First-principles data

According to DFT-r2SCAN, VWN (No. 129) has a ΔH_f of -0.71 eV/atom.
According to DFT-r2SCAN, Sr2IrZn7 (No. 115) has a ΔH_f of -0.24 eV/atom.